crystal	space group	system	functional	result
MoPtNi	Imm2	-	PBEsol	formation energy -0.3 eV/atom
CuSe2	Pnnm	(001) surface, 9.5 Å film	PBEsol	density of states within about 0.2 eV of the Fermi level 0.588 states/eV per atom
(11-20) NiPd surface	R-3m, No. 166	film 6.7 angstroms in thickness	PBE	mean distance to the nearest neighbour 2.520 Å; distance between the film's outermost nuclei 5.444 Å; shortest distance between two atoms 2.406 Å
Cl3Cs2Li	P21/m, No. 11	Se substitutional on Cl (7-fold site), site fraction 1/12	PBE	net spin moment of the cell 1.002 μB; largest spin moment on one atom 0.502 μB